Calculated properties

At the r²SCAN level, the lanthanum magnesium germanide La12MgGe5 (space group Immm) shows an electrons per atom (filled shells, Ge 4p) of 2.8 and a band centre from the Fermi level (filled shells, Ge 4p) of -2.12 eV.

According to r²SCAN, NbCuZnIn (space group Pmmm) has an electrons per atom (filled shells, Nb 4d) of 4.8, a band centre from the Fermi level (filled shells, Nb 4d) of -1.73 eV, an electrons per atom (filled shells, Cu 3d) of 9.7, a band centre from the Fermi level (filled shells, Cu 3d) of -2.79 eV, an electrons per atom (filled shells, Zn 3d) of 9.9 and a band centre from the Fermi level (filled shells, Zn 3d) of -7.17 eV.

At the r²SCAN+U+rVV10 level, the cesium mercury molybdenum chloride Cs2HgMoCl6 (space group R-3m) shows an electrons per atom (filled shells, Cs 5p) of 6.0, a band centre from the valence band top (filled shells, Cs 5p) of -8.57 eV, an electrons per atom (filled shells, Hg 5d) of 10, a band centre from the valence band top (filled shells, Hg 5d) of -6.64 eV, an electrons per atom (filled shells, Mo 4d) of 4.5 and a band centre from the valence band top (filled shells, Mo 4d) of -4.10 eV.

According to r²SCAN, the Zr-Co-Pd compound Zr6CoPd2 (space group P-62m) has an electrons per atom (filled shells, Zr 4d) of 3.1, a band centre from the Fermi level (filled shells, Zr 4d) of -1.71 eV, an electrons per atom (filled shells, Co 3d) of 7.9, a band centre from the Fermi level (filled shells, Co 3d) of -2.31 eV, an electrons per atom (filled shells, Pd 4d) of 9.2 and a band centre from the Fermi level (filled shells, Pd 4d) of -3.63 eV.

At the r²SCAN+rVV10 level, the copper tin telluride Cu2SnTe3 (space group Imm2) shows an electrons per atom (filled shells, Cu 3d) of 9.8, a band centre from the Fermi level (filled shells, Cu 3d) of -2.69 eV, an electrons per atom (filled shells, Sn 5s) of 1.5, a band centre from the Fermi level (filled shells, Sn 5s) of -8.41 eV, an electrons per atom (filled shells, Sn 5p) of 2.2 and an electrons per atom (filled shells, Te 5s) of 1.8.

According to r²SCAN, the Ti-Mn-Au compound Ti6Mn5Au (space group Immm) has an electrons per atom (filled shells, Ti 3d) of 2.9, a band centre from the Fermi level (filled shells, Ti 3d) of -1.72 eV, an electrons per atom (filled shells, Mn 3d) of 5.8, a band centre from the Fermi level (filled shells, Mn 3d) of -2.19 eV, an electrons per atom (filled shells, Au 5d) of 9.5 and a band centre from the Fermi level (filled shells, Au 5d) of -5.82 eV.

According to r²SCAN+rVV10, C23H27BrO4 (space group P1) has an electrons per atom (filled shells, C 2p) of 2.8, a band centre from the valence band top (filled shells, C 2p) of -4.82 eV, an electrons per atom (filled shells, H 1s) of 0.7, a band centre from the valence band top (filled shells, H 1s) of -5.18 eV, an electrons per atom (filled shells, O 2p) of 4.4 and a band centre from the valence band top (filled shells, O 2p) of -4.23 eV.

At the r²SCAN level, the Ni-Pd-Sn compound NiPd2Sn4 (space group R-3m) shows an electrons per atom (filled shells, Ni 3d) of 8.9, a band centre from the Fermi level (filled shells, Ni 3d) of -1.83 eV, an electrons per atom (filled shells, Pd 4d) of 9.3, a band centre from the Fermi level (filled shells, Pd 4d) of -3.75 eV, an electrons per atom (filled shells, Sn 5s) of 1.5 and a band centre from the Fermi level (filled shells, Sn 5s) of -7.41 eV.

At the r²SCAN level, Nd7Co6Al7 (space group P4/mbm) shows an electrons per atom (filled shells, Nd 5d) of 2.4, a band centre from the Fermi level (filled shells, Nd 5d) of -2.06 eV, an electrons per atom (filled shells, Co 3d) of 7.9, a band centre from the Fermi level (filled shells, Co 3d) of -1.68 eV, an electrons per atom (filled shells, Al 3p) of 2.2 and a band centre from the Fermi level (filled shells, Al 3p) of -2.29 eV.

At the r²SCAN level, the palladium copper antimonide Pd3CuSb (space group P21/m) shows an electrons per atom (filled shells, Pd 4d) of 9.4, a band centre from the Fermi level (filled shells, Pd 4d) of -3.04 eV, an electrons per atom (filled shells, Cu 3d) of 9.8, a band centre from the Fermi level (filled shells, Cu 3d) of -2.49 eV, an electrons per atom (filled shells, Sb 5s) of 1.6 and a band centre from the Fermi level (filled shells, Sb 5s) of -10.28 eV.

At the r²SCAN level, the silver chromium oxide Ag3Cr2O8 (space group Cmce) shows an electrons per atom (filled shells, Ag 4d) of 9.6, a band centre from the Fermi level (filled shells, Ag 4d) of -2.29 eV, an electrons per atom (filled shells, Cr 3d) of 3.9, a band centre from the Fermi level (filled shells, Cr 3d) of -4.44 eV, an electrons per atom (filled shells, O 2p) of 4.7 and a band centre from the Fermi level (filled shells, O 2p) of -3.38 eV.

At the r²SCAN level, the strontium manganese zirconium nitride SrMnZrN3 (space group P21/m) shows an electrons per atom (filled shells, Mn 3d) of 5.3, a band centre from the valence band top (filled shells, Mn 3d) of -3.41 eV, an electrons per atom (filled shells, Zr 4d) of 2.1, a band centre from the valence band top (filled shells, Zr 4d) of -3.70 eV, an electrons per atom (filled shells, N 2p) of 4.3 and a band centre from the valence band top (filled shells, N 2p) of -3.65 eV.

At the r²SCAN+U+rVV10 level, Rb3Cr2Cl7 (space group I4/mmm) shows an electrons per atom (filled shells, Rb 4p) of 6.0, a band centre from the Fermi level (filled shells, Rb 4p) of -11.29 eV, an electrons per atom (filled shells, Cr 3d) of 4.6, a band centre from the Fermi level (filled shells, Cr 3d) of -2.55 eV, an electrons per atom (filled shells, Cl 3p) of 5.6 and a band centre from the Fermi level (filled shells, Cl 3p) of -4.22 eV.

At the r²SCAN+U level, the manganese gallium niobium oxide MnGaNbO6 (space group P42nm) shows an electrons per atom (filled shells, Mn 3d) of 4.7, a band centre from the valence band top (filled shells, Mn 3d) of -4.24 eV, an electrons per atom (filled shells, Ga 4s) of 0.5, a band centre from the valence band top (filled shells, Ga 4s) of -6.36 eV, an electrons per atom (filled shells, Ga 4p) of 0.7 and a band centre from the valence band top (filled shells, Ga 4p) of -4.41 eV.

According to r²SCAN, the Y-Ag-Zn compound Y6Ag2Zn (space group Immm) has an electrons per atom (filled shells, Y 4d) of 2.1, a band centre from the Fermi level (filled shells, Y 4d) of -1.22 eV, an electrons per atom (filled shells, Ag 4d) of 9.7, a band centre from the Fermi level (filled shells, Ag 4d) of -5.47 eV, an electrons per atom (filled shells, Zn 3d) of 9.9 and a band centre from the Fermi level (filled shells, Zn 3d) of -6.96 eV.

At the r²SCAN level, the Ba-Mg-Au compound Ba2MgAu3 (space group Fmmm) shows an electrons per atom (filled shells, Ba 5p) of 6.0, a band centre from the Fermi level (filled shells, Ba 5p) of -14.16 eV, an electrons per atom (filled shells, Au 5d) of 9.8 and a band centre from the Fermi level (filled shells, Au 5d) of -4.61 eV.

At the r²SCAN+rVV10 level, C4H5N3S (space group P21/c) shows an electrons per atom (filled shells, S 3p) of 3.8 and a band centre from the valence band top (filled shells, S 3p) of -2.61 eV.

According to r²SCAN, the calcium indium tin nitride Ca4InSnN2 (space group Amm2) has an electrons per atom (filled shells, Sn 5p) of 3.1, a band centre from the Fermi level (filled shells, Sn 5p) of -2.07 eV, an electrons per atom (filled shells, N 2p) of 4.8 and a band centre from the Fermi level (filled shells, N 2p) of -1.37 eV.

At the r²SCAN level, Rb2Ag4S3 (space group C2/m) shows an electrons per atom (filled shells, Rb 4p) of 6.0, a band centre from the valence band top (filled shells, Rb 4p) of -11.32 eV, an electrons per atom (filled shells, Ag 4d) of 9.8, a band centre from the valence band top (filled shells, Ag 4d) of -4.05 eV, an electrons per atom (filled shells, S 3p) of 5.1 and a band centre from the valence band top (filled shells, S 3p) of -2.70 eV.

At the r²SCAN level, the La-Ag-Zn compound La3Ag5Zn6 (space group Immm) shows an electrons per atom (filled shells, Zn 3d) of 10 and a band centre from the Fermi level (filled shells, Zn 3d) of -7.46 eV.

At the r²SCAN level, the thallium silver rhodium fluoride TlAg2RhF8 (space group P2/m) shows an electrons per atom (filled shells, Tl 6s) of 0.8, a band centre from the valence band top (filled shells, Tl 6s) of -6.63 eV, an electrons per atom (filled shells, Tl 6p) of 0.5, a band centre from the valence band top (filled shells, Tl 6p) of -5.55 eV, an electrons per atom (filled shells, Ag 4d) of 9.9 and a band centre from the valence band top (filled shells, Ag 4d) of -1.30 eV.

According to r²SCAN, the Sr-Rh-Zn compound Sr2RhZn2 (space group C2/m) has an electrons per atom (filled shells, Rh 4d) of 9.0, a band centre from the Fermi level (filled shells, Rh 4d) of -1.89 eV, an electrons per atom (filled shells, Zn 3d) of 10 and a band centre from the Fermi level (filled shells, Zn 3d) of -7.23 eV.

According to r²SCAN, SrPtZnGa2 (space group I-4m2) has an electrons per atom (filled shells, Ga 4p) of 2.7 and a band centre from the Fermi level (filled shells, Ga 4p) of -2.76 eV.

At the r²SCAN level, the yttrium ruthenium palladium silicide YRuPdSi2 (space group I-4m2) shows an electrons per atom (filled shells, Si 3p) of 2.8 and a band centre from the Fermi level (filled shells, Si 3p) of -3.94 eV.